bare Cu(111), reaction HfCp2Me2 → HfC11H13* + CH3* (HfCp2Me2 = bis(cyclopentadienyl)dimethylhafnium) at a full inhibitor layer of pyridine (bound by pyridine → C5H4N* + ½ H2; 4.7 per nm²), 1.48 nm² cell; r2SCAN+rVV10 (remark: not checked against measurements; a structure isn't fully relaxed; a surface atom is drawn up, over an unknown barrier; from a constrained structure, not a true saddle; the inhibitors move aside, over an unknown barrier); transition-state energy (relative to the separated reactants) 4.57 eV; activation barrier (from the adsorbed state) 5.19 eV; shift of the transition-state energy by the inhibitor (inhibited less uninhibited surface, each at its best site) 4.90 eV
clean W(110) surface, reaction MoOCl4 → MoOCl3* + Cl* at a full inhibitor layer of aniline (bound by aniline → C6H6N* + ½ H2; 2.7 per nm²), less one molecule per cell,, 1.48 nm² supercell; optB88-vdW//r2SCAN+rVV10 (remark: not checked against measurements; from a constrained structure, not a true saddle); transition-state energy (relative to the separated reactants) -5.02 eV; activation barrier (from the adsorbed state) 0.49 eV
amorphous HfO₂ with 6.7 OH/nm², reaction [C2H5O]* + Hf(NEtMe)4 → NEtMe* + [C2H5O]Hf(NEtMe)3 (Hf(NEtMe)4 = tetrakis(ethylmethylamido)hafnium) at a full inhibitor layer of ethanol (bound by EtOH + OH* → C2H5O* + H2O; 5.9 per nm²), 1.19 nm² supercell; HSE06-D3(BJ)//r2SCAN+rVV10 (remark: not checked against measurements; from a constrained structure, not a true saddle; one patch of a glass that a learned potential made); transition-state energy (relative to the separated reactants) 2.10 eV
amorphous Si₃N₄ with surface densities of 4.3 NH₂ and 4.3 NH per nm², reaction N-H* + Mn(iPr-amd)2 → N-Mn(iPr-amd)* + HiPr-amd (Mn(iPr-amd)2 = bis(N,N'-diisopropylacetamidinato)manganese), 2.33 nm² supercell; optB88-vdW//r2SCAN+rVV10 (remark: r2SCAN+rVV10 missed its lab check on barriers; a higher saddle may lie on the way; its edge-sharing tetrahedra may be unusually reactive; one patch of a glass that a learned potential made; the slab has a lower form); transition-state energy (relative to the separated reactants) -1.29 eV